Simulation summary

| Compound | Symmetry | System | Method | Result |
|---|---|---|---|---|
| GaAg2BSe4 | I-4, tetragonal | temperature: 600, bands: hse06, carriers: holes, doping: 19 | r2SCAN's bands fitted to HSE06's (with spin-orbit coupling) | band gap used in the calculation (HSE06 with spin-orbit coupling) 1.88 eV |
| ordered Ge0.5Si0.5O2 | I-4, tetragonal | - | r2SCAN, quasi-harmonic to first order | thermal expansion coefficient along the c axis at room temperature calculated with r2SCAN -5.8 ppm/K |